Crystal & Symmetry & System & Theory & Remark & Log10 of the solubility in P atoms per host atom (100 °C) & Log10 of the solubility in P atoms per host atom (400 °C) & Log10 of the solubility in P atoms per host atom (800 °C) \\
\hline
orthorhombic RhSi (rhodium monosilicide) & Pnma & $\mathrm{P_{i}}$, P kicks out one Si and occupies its site, PH$_{3}$ and H$_{2}$ partial pressures of 1 bar each, neglecting compound formation & r²SCAN+rVV10 on rescaled r²SCAN geometries & not checked against measurements; the lowest interstitial has a host atom off its site, which may take a high barrier to reach; in the undisturbed crystal it would dissolve less, bind to vacancies more strongly and perhaps move faster & -30.2 & -16.3 & -9.7 \\
tetragonal TiAlN$_{2}$ & I4$_{1}$/amd & $\mathrm{P_{i}}$, P kicks out one N and occupies its site, PH$_{3}$ and H$_{2}$ partial pressures of 1 bar each, neglecting compound formation & PBEsol on rescaled r²SCAN geometries & not checked against measurements; the small cell strains the interstitial, raising its energy & -98.2 & -54.3 & -33.7 \\